r2SCAN molecular dynamics run on cubic GaP [F-43m], P primary knock-on atom (PKA), one simulation of a primary knock-on atom with 4 bonds to gallium, 0 K cell of 144 atoms, launched with 11.9 eV roughly 3° off [111] and 68° from head-on toward a bonded neighbor, launch line passing 2.0 Å from the gallium atom 4.0 Å ahead finished: elapsed time t at peak PE = 102.8 fs, displacement of the primary knock-on atom from its lattice site at maximum potential energy = 3.94 Å, d_min(Ga–Ga) reached in the cell = 2.40 Å, minimum Ga–P distance reached in the cell = 2.00 Å, d_min(P–P) reached in the cell = 2.01 Å
r2SCAN molecular dynamics run on ZnGaInO4, O primary knock-on atom (PKA), layered, Ga/Zn ordered, cell edges b < a < c, bound to 1 Ga and 3 In, 182 atoms in the cell, 0 K, PKA direction some 3° off [010] (43° from the nearest bond direction), aimed 0.2 Å wide of the O atom 3.3 Å ahead, one 15.7 eV recoil trajectory (remark: may be off, as a trajectory didn't conserve energy well) finished: elapsed time t at peak PE = 104.4 fs, displacement of the primary knock-on atom from its lattice site at maximum potential energy = 4.25 Å, d_min(Ga–Ga) reached in the cell = 2.92 Å, minimum Ga–In distance reached in the cell = 3.14 Å, minimum Ga–O distance reached in the cell = 1.74 Å, minimum Ga–Zn distance reached in the cell = 2.80 Å
r2SCAN molecular dynamics run on WS2, W primary knock-on atom (PKA), 2H phase, S coordination 6, 150 atoms, 0 K, r2SCAN+rVV10 a and c, Miller-Bravais recoil direction [-0.32 1 -0.68 -0.47], 16° from the nearest bond, impact parameter 0.7 Å relative to the S atom 2.3 Å ahead, one trajectory, recoil energy 18.8 eV finished: elapsed time t at peak PE = 128.9 fs, displacement of the primary knock-on atom from its lattice site at maximum potential energy = 2.89 Å, d_min(S–S) reached in the cell = 2.15 Å, minimum S–W distance reached in the cell = 1.84 Å, d_min(W–W) reached in the cell = 2.50 Å